[r2SCAN+rVV10] NiO2 (No. 63), lattice parameters set to CuO2 values: N(E) within ~0.2 eV of E_F = 0.584 states/eV per atom
[r2SCAN meta-GGA] ordered Sc0.5In0.5N (No. 12), [001]–[010] shear strain: +0.75%: calculated band gap = 1.9 eV